Simulation summary

transition state in the aqueous cleavage of the Si-H bond of Si(GeH3)(SiH3)2-H (a cluster model of SiGe) by HF2⁻, 3 further explicit waters, etchant at 1 mol/L, direct path with no adduct; at this point: Si-F forms, Si-H breaks and H transfer
functional: B3LYP-D4/C-PCM
Si–H distance to the leaving group: 2.399 Å
imag. freq. (abs. value): 937 cm^-1
silicon–fluorine separation along the forming bond: 1.700 Å
∠(incoming group···central atom–leaving group): 173 °

third transition state in the aqueous cleavage of the Si-H bond of Si(BH3⁻)(SiH3)(OH)-H (a cluster model of silicon with boron) by OH⁻, 3 further explicit waters, etchant at 1 mol/L, associative path; at this point: H transfer
functional: B3LYP-D4/C-PCM
remark: continuum solvation is poor at so high a charge
Si–H distance to the leaving group: 3.355 Å
imag. freq. (abs. value): 1301 cm^-1

the gas-phase oxidative addition RhCl(CO) + SiH4 → RhH(SiH3)Cl(CO)
functional: ωB97X-D3(BJ)
Si···H distance for the cleaved bond in the product: 2.50 Å
Mayer bond order (MBO) of the cleaved Si–H bond in the product: 0.07
r(Rh–Si) for the bond formed in the product: 2.28 Å
Mayer bond order of the new Rh-Si bond in the product: 1.02
r(Rh–H) for the bond formed in the product: 1.51 Å
Mayer bond order of the new Rh-H bond in the product: 0.92

transition state of the gas-phase oxidative addition Ru(C2H5)Cp(CO) + SiH4 → RuH(C2H5)(SiH3)Cp(CO), singlet path
functional: ωB97X-D3(BJ)
Si-H distance (breaking bond): 1.49 Å
Mayer bond order of the scissile silicon–hydrogen bond: 0.93
interatomic distance R(Ru-Si) of the incipient bond: 3.58 Å
Mayer bond order (MBO) of the Ru–Si bond being formed: 0.07
interatomic distance R(Ru-H) of the incipient bond: 3.10 Å
Mayer bond order (MBO) of the Ru–H bond being formed: 0.00

TS of the ligand exchange SiH₂I₂(g) + AlCl₃(g) → SiHClI₂(g) + AlHCl₂(g), singlet path
functional: ωB97X-D3(BJ)
Si-H distance (breaking bond): 1.91 Å
Mayer bond order of the scissile silicon–hydrogen bond: 0.29
Al-Cl distance (breaking bond): 2.30 Å
Mayer bond order of the scissile aluminum–chlorine bond: 0.59
interatomic distance R(Si-Cl) of the incipient bond: 2.19 Å
Mayer bond order (MBO) of the Si–Cl bond being formed: 0.81

gas-phase silylation TS for SiHCl₃ + Si₂H₆ → SiH₃SiCl₃ + SiH₄, singlet path
functional: ωB97X-D3(BJ)
Si-H distance (breaking bond): 1.59 Å
Mayer bond order of the scissile silicon–hydrogen bond: 0.51
length of the breaking Si–Si bond: 2.60 Å
MBO of the breaking Si–Si bond: 0.46
r_Si–Si (bond being formed): 2.58 Å
Mayer bond index of the incipient Si–Si bond: 0.51

gas-phase abstraction TS for SiH₄ + H → SiH₃ + H₂, doublet path
functional: ωB97X-D3(BJ)
Si-H distance (breaking bond): 1.59 Å
Mayer bond order of the scissile silicon–hydrogen bond: 0.73
r_H–H (bond being formed): 1.19 Å
Mayer bond index of the incipient H–H bond: 0.20

second transition state in the aqueous cleavage of the Si-H bond of Si(SiH3)3-H (a cluster model of silicon) by water (helped by ethylenediamine), 3 further explicit waters, etchant at 1 mol/L, associative path; at this point: Si-H breaks and H transfer
functional: B3LYP-D4/C-PCM
Si–H distance to the leaving group: 2.030 Å
imag. freq. (abs. value): 1210 cm^-1

gaseous SiH(NH2)2⁺, singlet, cation of: diamidohydridosilicon
functional: ωB97X-D3(BJ)
center–ligand internuclear distance R(Si–H): 1.460 Å
center–ligand internuclear distance R(Si–N): 1.642 Å
H-Si-N bond angle: 119 °
N–Si–N angle: 122 °

gaseous SiH(OH)2, name: hydridodihydroxosilicon
functional: ωB97X-D3(BJ)
center–ligand internuclear distance R(Si–H): 1.495 Å
shortest central atom–ligand distance d(Si–O): 1.645 Å
max. central atom-ligand distance d(Si-O): 1.657 Å
smallest H–Si–O bond angle: 104 °
largest H–Si–O bond angle: 112 °
O–Si–O angle: 107 °

intermediate in the aqueous oxidation of the Si-H bond of SiH-H on an edge of a ten-atom cage cut from silicon and capped with H, as on a (100) face (a cluster model of silicon) by H2O2, 3 further explicit waters, etchant at 1 mol/L, multistep oxidation; at this point: adduct
functional: B3LYP-D4/C-PCM
Si–H distance to the leaving group: 1.494 Å
interatomic distance between Si and O in the new bond: 1.933 Å
entering group–reaction centre–leaving group bond angle: 89 °

second transition state in the aqueous oxidation of the Si-H bond of Si(OH)F2-H by HO2⁻, 3 further explicit waters, etchant at 1 mol/L, multistep oxidation; at this point: H-O forms, Si-H breaks, O-O breaks and H transfer
functional: B3LYP-D4/C-PCM
Si–H distance to the leaving group: 1.605 Å
imag. freq. (abs. value): 718 cm^-1